Calculated properties

r2SCAN+rVV10 gives InAsTe3 (P21/m) a shear modulus of 17 GPa and a modulus of elasticity in tension of 43 GPa.
r2SCAN gives the (001) face of Fe8Ni (C2/m, #12) an E_surf of 2.59 J/m².